Simulation summary

## C7H5BrO3 in No. 2
r2SCAN+rVV10 results
electrons per atom (filled shells, C 2p): 2.6
band centre from the valence band top (filled shells, C 2p): -5.17 eV
electrons per atom (filled shells, H 1s): 0.5
band centre from the valence band top (filled shells, H 1s): -6.57 eV
electrons per atom (filled shells, O 2p): 4.6
band centre from the valence band top (filled shells, O 2p): -4.75 eV

## As1 Cu1 P1 Sr2 in No. 59
r2SCAN+rVV10 results
field gradient Vzz (Sr): -1.83 ×10²¹ V/m²
field gradient's asymmetry (Sr): 0.73
quadrupole coupling size (Sr): 13.5 MHz
highest NQR line (Sr): 2.15 MHz
field gradient Vzz (Cu): 6.19 ×10²¹ V/m²
field gradient's asymmetry (Cu): 0.24

## Ga1 P1 Sn1 Sr2 in No. 11
r2SCAN+rVV10 results
states at the Fermi level per eV per atom of its element (Sr 4d): 0.032
states at the Fermi level per eV per atom of its element (Ga 4s): 0.002
states at the Fermi level per eV per atom of its element (Ga 4p): 0.050
states at the Fermi level per eV per atom of its element (Sn 5s): 0.00
states at the Fermi level per eV per atom of its element (Sn 5p): 0.012
states at the Fermi level per eV per atom of its element (P 3p): 0.015

## Bi1 P1 Si1 in No. 7
r2SCAN+rVV10 results
states at the Fermi level per eV per atom of its element (Si 3p): 0.011
states at the Fermi level per eV per atom of its element (Bi 6s): 0.025
states at the Fermi level per eV per atom of its element (Bi 6p): 0.33
states at the Fermi level per eV per atom of its element (P 3p): 0.023